monoclinic ordered Ge1.5Sn0.5SiN4 [Pm] was studied in PBEsol+D3, where its formation energy referenced to the Pm phases of Ge3Si3N8 and Ge3Sn3N8 equals 31.40 meV/atom.